Calculated properties

Q: What does r2SCAN give for Na3Ca2BiO6 (space group Fddd)?
A: The formation energy is -2.12 eV/atom.